DFT results

At the r²SCAN level, Pt2ThGe2 (P21/c, monoclinic) (treated as non-magnetic) shows a density ρ of 13.35 g/cc, a cohesive energy (E_coh) of 6.01 eV per atom and a D(E_F) of 0.329 per eV per atom.
According to r²SCAN, YSi2 (P6/mmm) has a density ρ of 4.20 g/cc, an energy above the convex hull of competing phases of 94 meV atom⁻¹, a cohesive energy (E_coh) of 5.03 eV per atom and a D(E_F) of 0.61 per eV per atom. Experimentally, YSi2 (P6/mmm) has a density of 4.265 g/cm³ (hexagonal, X-ray).